{"compound": "hydroxylated monoclinic HfO2(001) with 7.6×10¹⁴ bridging OH/cm², after adsorbing 3.8×10¹⁴ HCl/cm²", "system": "periodic surface cell, 1.05 nm² in area", "method": "HSE06//r2SCAN+rVV10", "shift of the vacuum level from the unmodified surface (against the potential deep in the slab) [eV]": 1.21}
{"compound": "initially bare InP(110), after adsorbing 8.2 Cl per nm²", "system": "1.47 nm² cell", "method": "HSE06//r2SCAN+rVV10", "remark": "a rebuilt layer, which a real surface needn't reach; r2SCAN+rVV10 missed its lab check on level shifts", "shift of the vacuum level from the unmodified surface (against the potential deep in the slab) [eV]": 1.69}
{"compound": "fluorinated wurtzite ZnO(0001), with 5.6 bridging F per nm², after replacing 2.8 O per nm² by 2 F each", "system": "1.08 nm² cell", "method": "r2SCAN+rVV10", "remark": "a rebuilt layer, which a real surface needn't reach; the polar slab has an unscreened field", "shift of the vacuum level from the unmodified surface (against the potential deep in the slab) [eV]": 0.52}
{"compound": "silicon (110) surface, fully hydrogen-terminated with one H per top Si atom, after adsorbing 3.2 H per nm²", "system": "periodic surface cell, 1.25 nm² in area", "method": "HSE06//r2SCAN+rVV10", "remark": "a rebuilt layer, which a real surface needn't reach; r2SCAN+rVV10 missed its lab check on level shifts", "shift of the vacuum level from the unmodified surface (against the potential deep in the slab) [eV]": 0.05}
{"compound": "initially bare monoclinic ZrO2(-111), after replacing 1.5 O per nm² by S", "system": "1.33 nm² cell", "method": "HSE06//r2SCAN+rVV10", "shift of the vacuum level from the unmodified surface (against the potential deep in the slab) [eV]": 0.52}
{"compound": "clean (10-10) surface of AlN following HF adsorption to a coverage of 3.2 molecules/nm²", "system": "periodic surface cell, 0.93 nm² in area", "method": "rev-vdW-DF2//r2SCAN+rVV10", "shift of the vacuum level from the unmodified surface (against the potential deep in the slab) [eV]": 1.17}
{"compound": "initially bare bixbyite In2O3(111), after adsorbing 10.1 HCl per nm²", "system": "1.78 nm² cell", "method": "r2SCAN+rVV10", "remark": "a rebuilt layer, which a real surface needn't reach", "shift of the vacuum level from the unmodified surface (against the potential deep in the slab) [eV]": 2.06}
{"compound": "initially clean β-Si3N4(10-10) with 1.5 N/nm² replaced by F (3 F per N)", "system": "periodic surface cell, 1.32 nm² in area", "method": "rev-vdW-DF2//r2SCAN+rVV10", "remark": "a rebuilt layer, which a real surface needn't reach", "shift of the vacuum level from the unmodified surface (against the potential deep in the slab) [eV]": 0.38}
{"compound": "initially clean a-InGaZnO4 after O → 2 F exchange at 7.7 O sites per nm²", "system": "periodic surface cell, 1.16 nm² in area", "method": "rev-vdW-DF2//r2SCAN+rVV10", "remark": "a rebuilt layer, which a real surface needn't reach; one patch of a glass that a learned potential made", "shift of the vacuum level from the unmodified surface (against the potential deep in the slab) [eV]": 1.20}
{"compound": "Si0.5Ge0.5(100)-(2×1) with one H per dimer atom, at an adsorbed HCl amount of 0.8 nm⁻²", "system": "periodic surface cell, 1.23 nm² in area", "method": "rev-vdW-DF2//r2SCAN+rVV10", "remark": "a rebuilt layer, which a real surface needn't reach; one random arrangement of the alloy; r2SCAN+rVV10 missed its lab check on level shifts", "shift of the vacuum level from the unmodified surface (against the potential deep in the slab) [eV]": 0.18}
{"compound": "a rearranged form of amorphous SiO2 with F, after replacing 0.7 O per nm² by 2 F each", "system": "1.45 nm² cell", "method": "r2SCAN+rVV10", "remark": "one patch of a glass that a learned potential made", "shift of the vacuum level from the unmodified surface (against the potential deep in the slab) [eV]": -0.01}
{"compound": "initially bare bixbyite Y2O3(111) surface at an adsorbed HCl coverage of 6.2 nm⁻²", "system": "periodic surface cell, 1.94 nm² in area", "method": "rev-vdW-DF2//r2SCAN+rVV10", "remark": "a rebuilt layer, which a real surface needn't reach", "shift of the vacuum level from the unmodified surface (against the potential deep in the slab) [eV]": 0.89}
{"compound": "clean p(2×2)-reconstructed Ge(100) surface with asymmetric (buckled) dimers after uptake of 4.7 Br atoms/nm²", "system": "periodic surface cell, 1.28 nm² in area", "method": "RPBE//r2SCAN+rVV10", "remark": "r2SCAN+rVV10 missed its lab check on level shifts", "shift of the vacuum level from the unmodified surface (against the potential deep in the slab) [eV]": 1.00}
{"compound": "clean rutile TiO2(110) surface after O → 2 F exchange at 0.9 O sites per nm²", "system": "periodic surface cell, 1.15 nm² in area", "method": "rev-vdW-DF2//r2SCAN+rVV10", "remark": "a rebuilt layer, which a real surface needn't reach; sensitive to the slab's thickness", "shift of the vacuum level from the unmodified surface (against the potential deep in the slab) [eV]": 0.29}
{"compound": "initially bare rutile SnO2(110), after replacing 4.7 O per nm² by 2 Cl each", "system": "1.29 nm² cell", "method": "RPBE//r2SCAN+rVV10", "remark": "sensitive to the slab's thickness", "shift of the vacuum level from the unmodified surface (against the potential deep in the slab) [eV]": 0.11}